1. W2N (I41/amd), free-standing 0.8 nm diameter [100] nanowire, 18 atoms per repeat, as W12N6: r2SCAN meta-GGA fraction of bulk bonds broken in the ideal cut (bond cutoff 2.53 Å) 17 %, ratio of undercoordinated to total atoms Nuc/N_tot for the ideal bulk truncation 67 %
2. cubic TiN (Fm-3m), freestanding [110]-oriented nanowire, 1.58 nm in diameter,, wire stoichiometry Ti31N31, 62 atoms in the 1D unit cell: r2SCAN meta-GGA fraction of bulk bonds broken in the ideal cut (bond cutoff 2.54 Å) 13 %, ratio of undercoordinated to total atoms Nuc/N_tot for the ideal bulk truncation 39 %
3. NiAl (Pm-3m), free-standing 2.33 nm diameter [100] nanowire, 104 atoms per repeat, as Al52Ni52: r2SCAN meta-GGA fraction of bulk bonds broken in the ideal cut (bond cutoff 2.97 Å) 11 %, ratio of undercoordinated to total atoms Nuc/N_tot for the ideal bulk truncation 38 %